Calculated properties

crystal	symmetry	case	theory	remark	result
amorphous In-Ga-Zn oxide (In:Ga:Zn = 1:1:2)	-	O atom (bonded to 2 In and 2 Zn; 3.52 Å from the defect) at two interstitial H from a split H2 (charge 0; as one H on metal and a hydroxyl; the metals nearest to either H are Zn at 1.6 Å, Zn at 2.5 Å, In at 2.6 Å, In at 2.6 Å and In at 2.8 Å)	r2SCAN	not checked against measurements; a learned potential made the glass; with the core hole its sign may differ	initial-state O 1s core-level shift (CLS) from the mean O binding energy in the defect-free film -0.58 eV; initial-state O 1s core-level shift (CLS) from the same atom's binding energy in the pristine structure 0.08 eV
hydroxylated m-HfO2(-111) (2.3 terminal OH nm⁻², 2.3 bridging OH nm⁻²)	-	reaction O-H* + GaMe3 → O-GaMe2* + CH4 (first ligand exchange), lateral cell size 1.31 nm²	r2SCAN+rVV10	this method missed its lab check on barriers; other bonds change too	reaction barrier with respect to the adsorbed initial state 0.77 eV; TS energy relative to isolated reactants -0.59 eV; reverse barrier height measured from the adsorbed product state 0.90 eV; effective barrier with desorption included (largest climb from any state to a later one along the reaction path) 0.77 eV
magnesium aluminate spinel	-	Ba_Al, atoms exchanged with reservoirs of the pure elements	rev-vdW-DF2 with HSE06 band edges	not converged with the cell's size; not checked against measurements	defect formation energy with EF halfway between the VBM and CBM 6.94 eV; lowest-formation-energy charge state at midgap -1 e
an extra In atom in amorphous Zn2SiO4	-	charge +3, Fermi level at mid-gap, mean over cells' lowest sites	r2SCAN+rVV10 on r2SCAN geometries	not checked against measurements; a learned potential made the glass	dissolution energy relative to bulk In -1.25 eV; insertion energy relative to an isolated In atom -3.90 eV
atomic O overlayer on Pd(111)	-	O coverage of 5.0 atoms/nm²	r2SCAN+rVV10 on rescaled rev-vdW-DF2 geometries	the same calculation in rev-vdW-DF2 missed its lab check on pure metals	mean adsorption energy per O atom, O taken from gaseous H2O minus H2, negative if exothermic 1.00 eV
molybdenum at the coincidence interface joining Rh(111) to a graphene bilayer	-	area per solute 0.81 nm², commensurate at 13:16 surface cells, twist angle of 13.9°, in-plane strains of -1.6% and -1.6% in the graphene	rev-vdW-DF2	the same calculation in r2SCAN missed its lab check; an idealized interface, with no sites tried inside the graphene	free-surface minus interface segregation energy per solute atom (Rice-Wang, negative = embrittling), with the solute on the Rh fracture surface 0.02 eV
gas-phase ligand exchange between RhH(CO)4 and In(CH3)3 to form Rh(CH3)(CO)4 and InH(CH3)2	-	-	transition-state theory with Eckart tunneling on ωB97M-V//ωB97X-D3(BJ)	not checked against measurements; a far lower saddle may exist	common logarithm of the high-pressure limiting rate coefficient in cm³ molecule⁻¹ s⁻¹ at 100 °C -39.5; common logarithm of the high-pressure limiting rate coefficient in cm³ molecule⁻¹ s⁻¹ at 200 °C -34.5; common logarithm of the high-pressure limiting rate coefficient in cm³ molecule⁻¹ s⁻¹ at 300 °C -31.1; common logarithm of the high-pressure limiting rate coefficient in cm³ molecule⁻¹ s⁻¹ at 400 °C -28.7
ordered Hf0.5Zr0.5O2	No. 7	nearest-neighbor F_O–La_Hf pair, polar orthorhombic phase, Hf and Zr in alternate (001) planes, charge +1, spin 1/2, on the O site with 1 Hf and 2 Zr at a mean 2.11 Å, about C1 symmetry, nucleus: F with 2 Zr at 2.12 to 2.21 Å and 1 La at 2.45 Å, part of the defect, 3.41 Å from the atom with the most spin	DD-PBE0 on HSE06 geometries	a lower, rearranged state exists	a_iso(¹⁹F) 0.39 MHz; anisotropic hf coupling A_aniso of ¹⁹F (A∥ = A_iso + 2A_aniso) 1.33 MHz; local spin population from Voronoi analysis 0.000 electrons
4H-silicon carbide	-	nearest-neighbor Sc_Si–Sc_Si pair, both on k sites of Si, spin moment 1 μB in charge state -1 and 0 μB in charge state -2	r2SCAN	the pair isn't bound at some charges; such values missed their lab check	lattice relaxation energy in charge state -1, starting from the relaxed structure of charge state -2 0.15 eV; Huang–Rhys factor S for relaxation in charge state -1 from the geometry of charge state -2 2.0; 1D effective phonon energy ħΩ, charge -1, -1/-2 CCD 43 meV; lattice relaxation energy in charge state -2, starting from the relaxed structure of charge state -1 0.29 eV; Huang–Rhys factor S for relaxation in charge state -2 from the geometry of charge state -1 4.4; 1D effective phonon energy ħΩ, charge -2, -1/-2 CCD 55 meV
amorphous ternary oxide containing gallium and zinc in a mole ratio of 5 to 1	-	Ga atom (bonded to 4 O at 1.78 to 1.91 Å), quenched sample no. 4, free of defects	HSE06 on r2SCAN geometries	such values missed their lab check; a learned potential made the glass	⁷¹Ga QCC (C_Q) -23.5 MHz
α-cristobalite SiO2(101) with 4.9 single silanols per nm²	-	C atom (in C4H10GaO3; bonded to 2 H, O and C) of the adsorbed product of the step O-GaEt2* + O3 → O-GaEt(OOOEt)* (earlier: GaEt3 binds at O-H and loses Et as C2H6), coverage 0.61 per nm²	r2SCAN ΔSCF on r2SCAN+rVV10 geometries	not checked against measurements; the product may have lower forms	ΔEB(C 1s) relative to C bound to 3 H and C in the free Ga(C2H5)3 molecule 1.06 eV; initial-state part of the C 1s shift (relative to C bonded to 3 H and C in gaseous GaEt3) 1.85 eV; final-state C 1s core-level shift contribution relative to the C bonded to 3 H and C in free GaEt3 molecules -0.79 eV
an O vacancy with added F near the interface of amorphous HfO2 on amorphous Al2O3	-	5.0 Å into the amorphous Al2O3 from interface 1	HSE06	one site in one model; includes a wider rearrangement of the stack; a lower state of another sort isn't counted; an unsure charge correction; a lower structure may be missing; not checked against measurements	binding energy Eb referenced to an isolated F atom, positive for a bound state, for the Fermi level at the valence band maximum of amorphous HfO2 2.99 eV; dissociation energy for release of a free F atom, EF at midgap of a-HfO2 5.77 eV
an extra O atom in amorphous Ti42C17N41	-	mean over cells, no tunneling	PBEsol + harmonic transition-state theory on rescaled r2SCAN geometries and vibrations	not checked against measurements; a most stable site has a host atom moved to another place, and a lower one may have been missed; an unconverged hop may be higher; a cell of the glass isn't fully settled; the settled glass's own saddles weren't calculated, which makes the barrier unsure; for H in metallic glasses such barriers are mostly above the measured ones; a learned potential made the glass; may be off by several orders of magnitude	decimal logarithm of diffusivity D in m²·s⁻¹ at T = 25 °C -62.2; decimal logarithm of diffusivity D in m²·s⁻¹ at T = 100 °C -51.1; decimal logarithm of diffusivity D in m²·s⁻¹ at T = 400 °C -31.3
a-InGaZnO (In:Ga:Zn = 2:1:2)	-	O atom (bonded to 1 In, 1 Ga and 1 Zn; 3.42 Å from the defect) at an O vacancy holding one H (charge +1; as H on metal; the missing O was bonded to 1 In and 3 Zn; nearest metals Zn at 1.9 Å, Zn at 2.3 Å, Zn at 2.5 Å, In at 2.8 Å and Zn at 3.8 Å)	r2SCAN	not checked against measurements; a learned potential made the glass; without the cell's charged background, about 0.2 eV higher per unit of positive charge; with the core hole its sign may differ	initial-state O 1s core-level shift (CLS) from the mean O binding energy in the defect-free film -0.17 eV; initial-state O 1s core-level shift (CLS) from the same atom's binding energy in the pristine structure -0.06 eV
iridium complex Ir(cyclo-CCHCHCHCH)(CO)2 adsorbed on the (100) face of Ir	-	-	optB88-vdW//rev-vdW-DF2	the same calculation in rev-vdW-DF2 missed its lab check; an adsorbate's ring lies on the surface, and has nearly left its metal	E_f (vs. Ir(s), CH4(g), H2O(g), H2(g)) 5.65 eV
one adsorbed Ag atom on an Ni(100) substrate	-	-	RPBE	the same calculation in r2SCAN+rVV10 missed its lab check on metal adatoms	adsorption energy relative to the free atom (negative = bound) -2.133 eV
Mo diffusion along the (10-12)[1-210] symmetric tilt grain boundary in hcp Ru	-	-	r2SCAN	this method missed its lab check	substitutional Mo energy relative to the most stable Mo site there 0.00 eV; energy of the Mo–vacancy complex on Ru sites above the most stable Mo configuration there 1.61 eV
gas-phase dissociation TeH(OtBu)⁺ → TeH⁺ + OtBu	-	-	ωB97M-V//ωB97X-D3(BJ)	not checked against measurements; the ion is at best metastable	D(0 K) 3.12 eV
IrSi	Pnma	Cr on Si's site	RPBE on r2SCAN geometries	not checked against measurements	solution energy of Cr relative to bulk Cr and bulk Si 2.32 eV
the reaction Ti(CH2)(CH3)* → Ti(CH3)* + CH2* on Si/Ti-terminated C54-TiSi2(131) (axes a < b < c)	-	-	harmonic transition-state theory on RPBE//rev-vdW-DF2	the saddle has no imaginary mode on a rigid slab	log10 k_fwd (s⁻¹) at 200 °C 4.5; log10 k_fwd (s⁻¹) at 300 °C 5.8; log10 k_fwd (s⁻¹) at 400 °C 6.7; common logarithm of the rate constant of the back reaction in s⁻¹ per site, at 300 °C and unit coverages 10.1
diffusive transport of silicon along the Σ5[001](210) symmetric tilt GB in molybdenum (bcc)	-	-	RPBE	the same calculation in r2SCAN missed its lab check	solute segregation energy from the preferred site in bulk molybdenum (negative for binding) -1.35 eV
hydroxylated In2O3 (bixbyite) (111), 3.4 bridging OH/nm^2	-	reaction OH* + H2S → SH* + H2O (surface group's replacement), lateral cell area of 1.78 nm²	ωB97M-V//r2SCAN+rVV10	not checked against measurements; the product isn't quite the equation's	energy of the separated products relative to the separated reactants -0.58 eV; E(adsorbed products) − E(separated reactants), before desorption -0.98 eV; desorption energy of the gas-phase product 0.40 eV
uncovered (111) face of copper	-	O atom (in C3NiO3; bonded to C; one of 3 alike) of the adsorbed product of the step Ni(CO)4 → Ni(CO)3* + CO*, 1.14 nm⁻² coverage	PBEsol ΔSCF on r2SCAN+rVV10 geometries	not checked against measurements; the product may have lower forms	O 1s binding energy shift relative to O bonded to C in gas-phase Ni(CO)4 (work function of the adsorbate-free surface added) -2.93 eV
ZnO (zinc oxide)	-	vanadium substituting for Zn, +1 charge state with 2 unpaired e⁻	HSE06	-	separation between the vanadium atom and each of its 3 nearest oxygen atoms 1.91 Å; harmonic vanadium–oxygen stretch constant for the 3 closest oxygen atoms 10.3 eV/Å²; V–O distance (4th nearest O atom) 1.93 Å; spring constant along the line from vanadium to the 4th closest oxygen atom 9.7 eV/Å²
electron-induced ion-pair dissociation of gaseous Cr(CO)5(PF3) into CO⁺ and Cr(CO)4(PF3)⁻	-	-	PBE0-D3(BJ)//ωB97X-D3(BJ)	not checked against measurements	thermochemical threshold Eth(0 K) 13.52 eV
HfO2 (polar orthorhombic, No. 29) doped with Sc and P on 3.12% and 3.12% of the cation sites respectively	-	zero external stress, single Hf30ScPO64 SQS cell, concerted ferroelectric switching via tetragonal geometry	LDA	the same calculation in r2SCAN+rVV10 missed its lab check; the tetragonal structure is distorted; real films switch at far lower fields	intrinsic coercive field for forward switching, from the steepest slope of the energy path 46.1 MV/cm; intrinsic Ec from the steepest slope of the path (backward) 21.2 MV/cm
the gas-phase protolysis Ti(CH3O)3Cl + CH3OH → Ti(CH3O)4 + HCl	-	-	ωB97M-V//ωB97X-D3(BJ)	this method missed its lab check on transition metals' reaction enthalpies	ΔHr(T = 298 K) 31.7 kJ mol⁻¹; reaction free energy ΔG at 100 °C and 1 bar 36.4 kJ mol⁻¹; reaction free energy ΔG at 200 °C and 1 bar 38.3 kJ mol⁻¹; reaction free energy ΔG at 300 °C and 1 bar 40.2 kJ mol⁻¹; reaction free energy ΔG at 400 °C and 1 bar 42.2 kJ mol⁻¹
gaseous InFCl2	-	name: dichlorofluoroindium	G0W0@ωB97X-D3(BJ)//ωB97X-D3(BJ)	not checked against measurements	binding energy of occupied level 8 counted down from the HOMO, degenerate levels counted once 16.0 eV; binding energy of occupied level 9 counted down from the HOMO, degenerate levels counted once 25.0 eV; binding energy of occupied level 10 counted down from the HOMO, degenerate levels counted once 26.7 eV; binding energy of occupied level 11 counted down from the HOMO, degenerate levels counted once 27.0 eV; binding energy of occupied level 12 counted down from the HOMO, degenerate levels counted once 35.4 eV
the reaction RhCl(PF3)2* → Rh(PF3)2* + Cl* on Rh(111) precovered with 10.2 O per nm²	-	1.57 nm² cell	harmonic transition-state theory on r2SCAN+rVV10//rev-vdW-DF2	the same calculation in rev-vdW-DF2 missed its lab check on clean surfaces' barriers; the barrier may be too high, as the path starts above the reactants' lowest state; the slab's lower magnetic state isn't used; may be too fast, as any rise to the separated fragments isn't counted	log10 k_fwd (s⁻¹) at 200 °C 4.7; log10 k_fwd (s⁻¹) at 300 °C 6.2; log10 k_fwd (s⁻¹) at 400 °C 7.2; log10 of the probability of reaction per impinging gas molecule at 300 °C, provided the layer does not block it 0.0
single free layer of graphene	-	one impact of a neutral 25 eV F atom, incident along the normal, aimed at a point 0.1 Å from the highest C atom, on a line that passes 0.10 Å from C at the top and 1.36 Å from C at the top, slab at 0 K, depths below the host's highest atom, negative above it	r2SCAN molecular dynamics	one trajectory, not a mean	slab KE at t = 0.6 fs 0.00 eV; slab KE at t = 4.4 fs 0.00 eV; slab KE at t = 8.2 fs 0.04 eV; slab KE at t = 12.7 fs 1.07 eV; slab KE at t = 13.9 fs 5.20 eV; slab KE at t = 34.8 fs 8.63 eV
adsorbed CH3CH2CH2N(CH3)CH3 on Ni–Si-terminated NiSi(010) (lattice constants ordered b < a < c)	-	-	rev-vdW-DF2	this method missed its lab check	surface binding energy of the adsorbate, Eb (negative if bound) -1.28 eV; formation energy (gas-phase references: CH4, NH3, H2) 2.56 eV
interstitial O in amorphous Ga-Zn oxide (Ga:Zn = 1:5)	-	mean over sites	r2SCAN	a learned potential made the glass; not checked against measurements; it may sooner change its charge at some sites; a lower hop is often missed	lowest single-hop barrier (charge -2, the spare oxide ion moves on) 0.73 eV